Compound & Space group & System & Functional & Remark & Result \\
\hline
Ag2 Cd1 S3 Si1 Te1 & Cm, No. 8 & copper substitutional on silver & the study of a defect (r2SCAN, against HSE06's band edges) & - & mid-gap defect formation energy in the most favourable chemical-potential limit 0.12 eV \\
Co3 Fe4 & R-3m, No. 166 & - & r²SCAN & - & density 8.35 g/cc; energy above the convex hull of competing phases 90 meV atom⁻¹; cohesive energy 4.79 eV/atom; DOS(E$_F$) 0.47 per eV per atom \\
C2 Sc1 V1 & R-3m, No. 166 & - & r²SCAN & - & cell volume per atom 10.4 Å³ per atom \\
Ge3 Si3 V10 & Fmm2, No. 42 & - & r²SCAN & - & net spin moment 0.00 μB/atom \\
chalcopyrite MgGeP$_2$ & - & - & HSE & - & hole Fermi surface complexity factor (HSE06) 0.9; HSE06 hole effective mass along the lightest direction 0.32 m_e; HSE06 hole effective mass along the heaviest direction 0.56 m_e; smallest HSE06 direct gap between the top two valence bands near the band edge 0.17 eV; assured hole complexity factor calculated with the HSE06 hybrid functional 0.9; assured hole DOS mass m$_{dh}$ calculated with the HSE06 hybrid functional 0.43 m_e \\
Bi2 S1(0001) surface & P-3m1, No. 164 & - & r²SCAN & on the S side of (0001), next to Bi and S & kinetic barrier to dissociative adsorption of H$_2$ gas with the r2SCAN meta-GGA 1.172 eV; H$_2$ dissociation TS energy (r2SCAN) 1.17 eV; adsorption energy ΔE$_{ads}$ of H$_2$ dissociated into neighboring fragments, calculated with r2SCAN 0.98 eV \\
Mg3 Ni1 O4 & I4/mmm, No. 139 & - & r2SCAN+U & - & density 4.39 g/cc; energy above the convex hull of competing phases -4 meV atom⁻¹ \\
Ge1 Se2(010) surface & Fdd2, No. 43 & against: water & band alignment in G0W0 (on r2SCAN's bands) & about 0.4 eV less on a face of like energy & E$_{CBM}$ − E(H⁺/H₂) at pH 7 (G0W0, vacuum energy scale) 0.08 eV; limiting overpotential available for photocatalytic splitting of neutral water from G_0W_0 band edges 0.08 eV \\
Cd2 Mg1 Te3 & Cc, No. 9 & - & the study of doping limits (r2SCAN+rVV10, against HSE06's band edges) & - & p-type doping limit above the VBM 0.07 eV; E$_C$ − E$_F$ at the n-type doping limit 0.00 eV; min(n-type doping limit below CBM, p-type doping limit above VBM) 0.00 eV \\
In31 Mo1 P32 & Cmm2, No. 35 & - & r2SCAN+rVV10 & - & cell volume per atom 25.4 Å³ per atom \\
Ge1 W1 & P2$_1$3, No. 198 & - & HSE & - & calculated band-gap energy 0.00 eV \\
O3 Se1 Sr1 & P2$_1$/m, No. 11 & - & HSE & - & calculated min. direct gap 4.96 eV \\